First-principles data

crystal, symmetry, case, measured, method, remark, result
GaFeHf, No. 189, -, -, r2SCAN meta-GGA, -, largest site-resolved magnetic moment 2.84 μ_B; magnetization 0.59 T; magnitude of the spin polarisation of the Fermi-level density of states 18 %; ferromagnetic stabilization energy relative to the lowest competing magnetic order 17.7 meV per magnetic atom
YLa5Ge4, No. 140, -, -, r2SCAN meta-GGA, -, volume 28.8 Å3/atom
NbNaO3, No. 15, -, "NbNaO3 (lueshite, Pbcm): density 4.44 g/cm³", r2SCAN meta-GGA, -, mass density 3.84 g/cm³; energy relative to competing phases 101 meV per atom; atomisation energy per atom 5.85 eV/atom
Zn2SrTe2O7, No. 5, -, -, r2SCAN meta-GGA, -, mass density 5.15 g/cm³; atomisation energy per atom 4.09 eV/atom
Ga6Rh4FeLi, No. 12, -, -, r2SCAN meta-GGA, -, mass density 9.20 g/cm³; energy relative to competing phases 53 meV per atom; atomisation energy per atom 4.29 eV/atom; density of states at the Fermi level 0.25 per eV per atom
PtZnO2, No. 53, -, -, r2SCAN meta-GGA, -, mass density 9.90 g/cm³; atomisation energy per atom 4.23 eV/atom
O1-CoO2, P-3m1, -, -, r2SCAN+U, -, enthalpy of formation -0.83 eV/atom
Zr2Hf6C, No. 164, -, -, r2SCAN meta-GGA, -, enthalpy of formation -0.24 eV/atom
TiAl2CoO6, No. 146, -, -, r2SCAN+U, -, largest site-resolved magnetic moment 2.56 μ_B; magnetization 0.00 T; ferromagnetic stabilization energy relative to the lowest competing magnetic order -2 meV per magnetic atom
AlFe3O6, No. 206, -, -, r2SCAN+U, -, energy gain of noncollinear order over the lowest collinear state 6.6 meV per magnetic atom; energy gain of noncollinear order at fixed geometry 9.0 meV per magnetic atom; stabilisation energy of non-coplanar magnetic order with respect to the lowest-energy planar or collinear order 0.0 meV per magnetic atom; energy gain of the lowest magnetic state found (collinear or noncollinear) over the trial's own order 7.2 meV per magnetic atom; angle between moments on the nearest non-collinearly aligned neighbours 60 deg; m_net per magnetic atom (spins free to rotate) 0.00 μ_B
(102) MgBaS2 surface, No. 62, -, -, r2SCAN+rVV10, -, ionisation energy 4.17 eV
PbMoO4, P2/c, -, -, r2SCAN meta-GGA, -, calculated band gap Eg 2.16 eV
Zr3HfC2, No. 166, compare: mixture, -, BEEF-vdW against the same mixture relaxed again, -, reaction energy for formation from competing phases with the BEEF-vdW functional 4 meV per atom
FeMnGe, No. 164, -, -, r2SCAN meta-GGA, -, largest site-resolved magnetic moment 3.74 μ_B; magnetization 0.50 T; magnitude of the spin polarisation of the Fermi-level density of states 23 %; ferromagnetic stabilization energy relative to the lowest competing magnetic order -26.2 meV per magnetic atom
Al3Cu5Ni7Hf5, No. 160, -, -, DFT (PBEsol), -, calculated band gap Eg 0.00 eV
Sn2Ir11RhSc2B2, No. 8, -, -, r2SCAN meta-GGA, -, mass density 16.41 g/cm³; energy relative to competing phases 27 meV per atom; atomisation energy per atom 6.66 eV/atom; density of states at the Fermi level 0.37 per eV per atom
TaNb4Fe4P4, I4/m, -, -, r2SCAN meta-GGA, -, modulus of rigidity (G) 89 GPa; Young's modulus 233 GPa
(101) chalcopyrite ZnGeSb2 surface, -, -, -, r2SCAN meta-GGA, may be polar, surface energy γ 0.64 J/m²
Bi2IrTe5, P-1, -, -, r2SCAN meta-GGA, -, mass density 7.74 g/cm³; energy relative to competing phases 48 meV per atom; atomisation energy per atom 3.13 eV/atom; density of states at the Fermi level 0.22 per eV per atom
Li2AgVO4, Pmn21, (010) surface, -, r2SCAN meta-GGA, -, ionisation energy 5.30 eV
Fe3Sb2, No. 12, -, -, r2SCAN+rVV10, -, volume 19.3 Å3/atom
Bi2O3, No. 36, -, -, r2SCAN meta-GGA, -, net magnetization 0.00 μB per atom
BaTiO, Cmcm, -, -, r2SCAN meta-GGA, -, net magnetization 0.03 μB per atom
Na2Rh2Ga2B, I4/mmm, -, -, r2SCAN meta-GGA, -, volume 18.1 Å3/atom
cotunnite HfO2, -, -, HfO2 (phase not stated): band gap 6.0 eV (gate oxide), r2SCAN meta-GGA, -, calculated band gap Eg 3.98 eV
GaCoCr2, No. 71, -, -, "r2SCAN, harmonic", -, "lowest zone-center optical phonon frequency from r2SCAN (imaginary modes shown as negative) 155 1/cm; highest q = 0 phonon frequency from the analytic part of the r2SCAN dynamical matrix 302 1/cm; lowest r2SCAN phonon frequency at zone-boundary points q = G/2 (negative if imaginary) 117 1/cm; wavenumber of the largest imaginary mode at the r²SCAN level (written as negative, 0 if absent) 0 1/cm; highest r2SCAN phonon frequency 302 1/cm; mode-averaged phonon frequency ω_avg from the r2SCAN meta-GGA 209 1/cm"
CrSc3C2N2, No. 194, -, -, r2SCAN meta-GGA, -, B0 200 GPa
CuSrLi3S3, No. 160, -, -, r2SCAN meta-GGA, -, B0 53 GPa
CoMnN2, P-4m2, -, -, DFT (PBEsol), -, net magnetization 0.00 μB per atom
Sn2W3, No. 51, -, -, r2SCAN meta-GGA, -, volume 23.3 Å3/atom
(11-1) Ga2Be4Ge3SiN10 surface, No. 5, -, -, r2SCAN meta-GGA, may be polar, surface energy γ 2.55 J/m²
LaAuSe, Pnma, -, -, r2SCAN+rVV10, -, volume 25.9 Å3/atom